## KAlSe2 (I4/mcm)
r²SCAN results
net magnetic moment μ: 0.0 μB/atom

## LaO2H2F (P21/m)
r²SCAN results
net magnetic moment μ: 0.0 μB/atom

## BeSrI4 (I41/amd), (321) slab
r2SCAN+rVV10 results
surface formation energy: 0.2 J m-2

## BaCuGe (P63/mmc)
GGA-PBEsol results
formation energy: -0.4 eV atom⁻¹

## GaCo2Ge (Fm-3m), (110) slab, slab: large
RPBE results
adsorption energy of atomic hydrogen at the GGA-RPBE level: -0.04 eV
adsorption energy of atomic chlorine at the GGA-RPBE level: -0.37 eV
ΔE_H* − ΔE_Cl* (RPBE): 0.33 eV

## K28H26O (Cm), neutral K vacancy, K-rich
r2SCAN+rVV10 results
E_form: 1.8 eV

## HfBeN2 (P3m1), (11-20) slab
r²SCAN results
surface formation energy: 1.6 J m-2

## Ba2ThO4 (Pbam), (010) surface
r²SCAN results
remark: on (010), next to Ba and O
H2 dissociated-state energy with the fragments next to each other (r2SCAN meta-GGA): -0.22 eV

## cubic gallium mononitride
r²SCAN results
net magnetic moment μ: 0.0 μB/atom

## MoMg2B4 (R-3m), (0001) slab, slab: large
RPBE results
adsorption energy of atomic chlorine at the GGA-RPBE level: -1.54 eV
OH adsorption energy using the revised PBE functional of Hammer, Hansen and Nørskov: -1.55 eV
ΔE_Cl* − ΔE_OH* from RPBE: 0.01 eV

## TlRh15B16O48 (R-3)
B3LYP results
computed E_gap: 3.3 eV

## InLa3Te2 (Cmcm), (010) slab
r2SCAN+rVV10 results
surface formation energy: 0.6 J m-2

## Ni4W2Ta3 (I4/mmm)
r²SCAN results
bulk modulus B: 249 GPa

## Ga16In8PN23 (Pm)
HSE results
formation energy: -0.3 eV atom⁻¹

## Al6Ag2AsP3S4 (Pm)
derived from a search for surface states (r2SCAN) results
semilocal Eg(surface)/Eg(bulk): 98 %

## BaMgPO4F (P21/c)
HSE results
computed minimum direct band gap: 6.84 eV

## Ga3InS5 (P1)
HSE results
computed minimum direct band gap: 3.12 eV
computed Eg (with SOC): 3.08 eV

## Cs2TeO4 (caesium tellurate) (Pnma), (102) slab
r2SCAN+rVV10 results
surface formation energy: 0.3 J m-2

## PbBe6Ge5P12 (P1)
r²SCAN results
bulk modulus B: 87 GPa

## Mo3NbB5 (Cmcm)
r²SCAN results
formation energy: -0.6 eV atom⁻¹

## AlGaNbGe (I-4m2)
r²SCAN results
net magnetic moment μ: 0.0 μB/atom

## IrY14Li2O14I19 (P-1)
r²SCAN results
computed E_gap: 1.3 eV

## NiSiO3 (nickel metasilicate) (R-3)
r²SCAN results
net magnetic moment μ: 0.0 μB/atom

## Ta8Ba5Te9 (Cmmm)
r²SCAN results
formation energy: -1.1 eV atom⁻¹